Calculations on N_C in Ni6In2C [P4/mmm] (1 out of 4) with HSE yield a substitutional energy of -0.1 eV.
With HSE, we obtain for O_F (3-fold site) in LiCaUF8 [I-4] (6.25% O doping) (remark: doubtful) a calculated maximum gap around the Fermi energy of 3.136 eV.
With HSE, we obtain for Ga3AlPN2As [Pm] (remark: doubtful: it includes the strain energy of another functional's geometry) an alloy formation enthalpy from the Pm parent compounds Ga3AlP3As and Ga3AlN3As of 20.72 meV per atom.
With HSE, we obtain for a (100) surface slab of Mg2Ir3Zn6 (slab thickness of about 9 Å, indexed in the ordered cell, Mg atoms nearest the surface replaced with In) an average DOS within approximately ±0.2 eV of the Fermi level of 0.352 states/eV per atom.
With r²SCAN, we obtain for the CoSn4 (110) surface [Ccce] (t_film = 5.4 Å) an average DOS within approximately ±0.2 eV of the Fermi level of 0.572 states/eV per atom.
Calculations on ZrAuGa [F-43m] with HSE yield an average electron effective mass of 0.36 mₑ.
Calculations on a (001) surface slab of MoPt6Ni5 (~11 Å thick ({110} of the parent tetragonal lattice), outermost Ni replaced by Pd) with LDA yield a magnetic moment of 0.1 μB/atom.
With PBEsol+D3, we obtain for the In2GaAl2Sb5 (100) surface [I-4m2] (t_film = 6.7 Å) an IP of 4.6 eV.